Calculated properties

Task: estimate the DFT-PBEsol result for PdF2-type magnesium fluoride.
Answer: lowest zone-center optical phonon frequency (negative if imaginary) 118.1 cm^-1, mean high-frequency relative permittivity 2.104, long-wavelength refractive index n∞ averaged over polarisation directions 1.451 and birefringence n∥ − n⊥ relative to the optic axis 0.000
In experiments on MgF2 (P42/mnm), the refractive index is 1.39 (at 633 nm) and the size of the birefringence is 0.012 (single crystal, at 589.3 nm). In experiments on MgF2 (rutile, P42/mnm), the electronic permittivity is 1.91.

Q: What does DFT-PBE give for Zn4CdMg3O8 [Pm, No. 6]?
A: The lowest zone-center optical phonon frequency (negative if imaginary) is 63.90 cm^-1.

Task: estimate the PET-OMAD-S (machine-learned potential) result for an ultrathin sheet of TiSSe.
Answer: lowest zone-center optical phonon frequency (negative if imaginary) 123.0 cm^-1

Task: estimate the DFT-r2SCAN result for cubic rubidium cadmium fluoride [Pm-3m, No. 221].
Answer: lowest zone-center optical phonon frequency (negative if imaginary) 68.67 cm^-1, mean high-frequency relative permittivity 2.302, long-wavelength refractive index n∞ averaged over polarisation directions 1.517 and birefringence n∥ − n⊥ relative to the optic axis 0.000

Q: What does r²SCAN+D4 give for orthorhombic calcium chloride [Pnnm, No. 58]?
A: The lowest zone-center optical phonon frequency (negative if imaginary) is 54.30 cm^-1, the mean high-frequency relative permittivity is 2.693 and the long-wavelength refractive index n∞ averaged over polarisation directions is 1.641.
In experiments on it, the refractive index is 1.605 (hydrophilite, at 589 nm).

Q: What does DFT (LDA) give for an ultrathin sheet of NbSSe (+1.5% equibiaxial in-plane strain)?
A: The lowest zone-center optical phonon frequency (negative if imaginary) is 154.2 cm^-1.

Q: What does SevenNet-0 (machine-learned potential) give for WCdZn2O6 [Imm2, No. 44]?
A: The lowest zone-center optical phonon frequency (negative if imaginary) is -133.6 cm^-1.

Task: estimate the EAM (force field) result for L10 PdPt [P4/mmm, No. 123] (-1.5% (001) biaxial strain, out-of-plane dimension fixed).
Answer: lowest zone-center optical phonon frequency (negative if imaginary) 130.9 cm^-1